{"formula": "amorphous In-Ga-Zn oxide (In:Ga:Zn = 3:1:2)", "case": "Zn atom (bonded to 3 O and 1 H; to 4 O without the defect; 1.72 Å from the defect) at an O vacancy holding one H (charge +1; as H on metal; the missing O was bonded to 1 In, 1 Ga and 2 Zn; nearest metals Zn at 2.0 Å, Zn at 2.0 Å, In at 2.5 Å, Ga at 2.9 Å and Ga at 3.2 Å)", "xc": "r2SCAN meta-GGA", "remark": "such values missed their lab check; a learned potential made the glass", "⁶⁷Zn NQCC (C_Q) [MHz]": -17.2, "EFG tensor asymmetry": 0.86}
{"formula": "α-AlF3(01-12) with an added AlF3 monomer", "case": "reaction AlCl2* + F* → AlFCl2(g) at the added Al atom (originally bonded to 5 F), 1.92 nm^2 surface supercell", "xc": "RPBE//r²SCAN+rVV10", "remark": "not checked against measurements; a state may be metastable", "desorption energy of the volatile etch product [eV]": 1.39}
{"formula": "BPSG (Si28B6P4O75 model, Si:B:P = 14:3:2)", "case": "reaction Si-O + H2 → Si-H + H-O of one molecule with one Si-O bond, at the top of the reaction barrier for one typical 1.61 Å bond, first shell of attacked Si: 4 O, of departing O: 2 Si, starting angle at O 137°", "xc": "r²SCAN+rVV10", "remark": "the glass is a bond-switching model", "q_Bader(attacked Si) [e]": 3.21, "Bader charge q(O) of the leaving atom [e]": -1.55, "atoms-in-molecules (AIM) net charge of the molecule's attacking hydrogen [e]": -0.62, "Bader charge on the transferred H atom [e]": 0.61}
{"formula": "TiN", "sg": "Fm-3m", "case": "Ni migration by the vacancy mechanism, on N's site, paired with a vacancy of N, rich limits set by the pure elements or spontaneous vacancies, ignoring other compounds", "xc": "optB86b-vdW on r²SCAN geometries", "remark": "the same calculation in r2SCAN missed its lab check; diffusion in real samples may be far faster", "Q with thermal equilibrium vacancies (Ti-rich limit) [eV]": 2.75, "Q with thermal equilibrium vacancies (N-rich limit) [eV]": 5.26}
{"formula": "O vacancy plus added NH near the interface between amorphous HfO2 and the amorphous In2O3 beneath it", "case": "1.0 Å from interface 1 on the amorphous HfO2 side", "xc": "r2SCAN meta-GGA", "remark": "one site in one model; shallow levels aren't counted; the passivant doesn't stay bonded at the defect; its depth differs with its charge", "q(EF = E_VBM), a-In2O3 [e]": 4, "q(EF = E_CBM), a-In2O3 [e]": 0.00}
{"formula": "a shorted capacitor of tetragonal (P4mm) BaTiO3 (001) between Ru-ended RuAl(001) electrodes", "case": "16 cation planes thick, ending in TiO2 below and BaO above, CsCl-type RuAl strained to fit the film, abrupt single-domain model, polarized toward the top interface", "xc": "RPBE on r²SCAN+rVV10 geometries", "remark": "the same calculation in HSE06 missed its lab check; the electrode is strained by up to 5.9%; carriers spilled into the film in r2SCAN+rVV10, so barriers and fields reflect a pinned band edge, not the interface", "electron SBH at the interface on the tail side of the polarization vector [eV]": 0.49, "n-type SBH (polarization into the interface) [eV]": -0.15, "depth of the valence-band maximum below the electrode Fermi level (P away from the interface) [eV]": 1.40, "hole SBH at the interface on the head side of the polarization vector [eV]": 2.04}
{"formula": "RuAl (111) surface", "sg": "Pm-3m", "case": "Ru atom 1.39 Å beneath the outermost atom of a slab with a stepped cut, thickness 15.5 Å, in-plane cell 4.22 Å × 7.30 Å", "xc": "r2SCAN meta-GGA", "remark": "r2SCAN probably overstates the clean faces' magnetism", "Bader charge [e]": -2.29, "shortest Ru-Al interatomic distance [Å]": 2.465, "on-site magnetic moment m [Bohr magnetons]": 0.26}
{"formula": "fluorite-type ScH2", "case": "after r2SCAN structural relaxation", "xc": "LAK", "specific Sharvin conductance, (001) plane [×10¹⁵ S/m²]": 0.544, "specific Sharvin conductance, (110) plane [×10¹⁵ S/m²]": 0.587, "specific Sharvin conductance, (111) plane [×10¹⁵ S/m²]": 0.621}